First-principles data

Within transition-state theory on optB88-vdW//r²SCAN+rVV10, tetrakis(dimethylamido)hafnium adsorbed on a full inhibitor layer of bis(dimethylamino)dimethylsilane (bound by SiMe2(NMe2)2 + H* → SiC4H12N* + C2H7N; 2.1 per nm²) on amorphous SiO2 with 4.1 OH/nm² (cell footprint 1.45 nm²) (remark: not checked against measurements; one patch of a glass that a learned potential made; the slab has a lower form; with estimated vibrations) is found to have a common logarithm of k_des in s⁻¹ for the molecularly adsorbed species leaving intact at 150 °C of 8.6, a common logarithm of k_des in s⁻¹ for the molecularly adsorbed species leaving intact at 250 °C of 10.6 and a common logarithm of k_des in s⁻¹ for the molecularly adsorbed species leaving intact at 350 °C of 12.0.